Computed values

We ran r2SCAN+rVV10 on SrIn2P2 in P63/mmc and found that its crystal density is 4.83 g/cm3, its ΔE vs. competing phases is -72 meV atom⁻¹ and its cohesion energy is 3.65 eV per atom.

We ran r²SCAN on Ti3ZnN in Pm-3m, cubic and found that its crystal density is 5.43 g/cm3, its ΔE vs. competing phases is 23 meV atom⁻¹, its cohesion energy is 5.04 eV per atom and its electronic DOS g(E_F) is 0.61 per eV per atom.

We ran r²SCAN on ordered Hf0.75Zr0.25O2 in I-42m, tetragonal and found that its crystal density is 9.37 g/cm3, its ΔE vs. competing phases is 43 meV atom⁻¹ and its cohesion energy is 7.70 eV per atom.

When InTa2O4F3 in P4mm is calculated with HSE, the theoretical band gap is 2.59 eV.

When Rb5O in P4/mbm is calculated with GGA-PBEsol, the intrinsic (phonon-limited) resistivity along the easy transport direction at room temperature is 9.47 micro-ohm cm, the resistivity anisotropy ρ_max/ρ_min is 3.23, the Ziman resistivity ρ_e-ph at T = 77 K is 3.94 micro-ohm cm, the relative temperature coefficient of the electron-phonon resistivity, d(ln ρ)/dT, at room temperature is 0.343 % per K, the electron momentum relaxation time at room temperature (Drude model) is 43.0 fs and the unscreened plasma energy ħω_p calculated with the PBEsol functional is 2.55 eV.

When LiVRuSi in P4/nmm, tetragonal is calculated with r²SCAN, the G is 89 GPa and the elastic modulus (E) is 215 GPa.

We ran r²SCAN on Ba3AlO4F in Pnma and found that its crystal density is 5.56 g/cm3, its ΔE vs. competing phases is 48 meV atom⁻¹ and its cohesion energy is 5.68 eV per atom.

When BiSbAs2 in P3m1, trigonal is calculated with r2SCAN+rVV10, the ΔE_f is 0.02 eV per atom.